Calculated properties

We ran r2SCAN meta-GGA on tetragonal BeCo4Fe2B2 (I4/mcm, tetragonal) and found that its density is 7.68 g/cm³, its cohesive energy is 5.13 eV/atom and its states at Fermi level is 0.51 per eV per atom. When cubic SnInNiLi (F-43m, cubic) is calculated with r2SCAN meta-GGA, the energy of formation is -0.19 eV/atom. When rhombohedral MgCeF6 (R-3, rhombohedral) is calculated with r2SCAN+rVV10, the energy of formation is -3.90 eV/atom. We ran r2SCAN+U on CrVO3 (P21/c) and found that its energy of formation is -2.44 eV/atom. We ran r2SCAN+U on Ni4FeO5 (C2/m) and found that its largest atomic moment is 3.37 μB, its magnetisation is 0.00 T and its lead of parallel spins over the best other order is -101 meV per magnetic atom. When Pr2Lu4O9 (Cm) is calculated with DFT (PBEsol), the energy of formation is -3.47 eV/atom. We ran r2SCAN+U on tetragonal Cr2RbF6 (P4mm, tetragonal) and found that its volume is 15.2 Å³/atom. When cubic Ru6GdCeC2 (Fm-3m, cubic) is calculated with r2SCAN meta-GGA, the calculated band gap is 0.00 eV.